First-principles data

Compound; Case; Method; Remark; Result
Ta_5 cluster on 1L-WS2; most stable isomer not lying flat on the surface; r2SCAN+rVV10; -; "shortest Ta-Ta bond length in the cluster 2.50 Å; shortest bond length to surface S 2.31 Å; qB(cluster) 2.38 e; cluster-projected net spin moment, Hirshfeld scheme 0.6 μB; binding energy of the cluster to the surface, relative to the free cluster in the same frozen geometry (positive if bound) 5.22 eV"
underdense amorphous InGaZnO4 of density 4.75 g/cm³; "O atom (bonded to 1 In and 2 Zn; 3.53 Å from the defect) at an O vacancy (charge +2; the missing O was bonded to 1 In, 1 Ga and 1 Zn; nearest metals In at 2.3 Å, Zn at 2.4 Å, Ga at 2.7 Å, Zn at 2.9 Å and Zn at 3.5 Å)"; HSE06 on r2SCAN geometries; "such values missed their lab check; a learned potential made the glass; includes a lasting rearrangement of the glass"; C_Q(¹⁷O) 4.27 MHz